Computed values

HfTa2C3 (Immm), B substituting for C (site 1 of 2), under -1.5% of biaxial strain in the (001) plane ({110} on the underlying cubic axes), 1 in 15 by r²SCAN → DOS within ~0.4 eV of E_F 0.255 states/eV per atom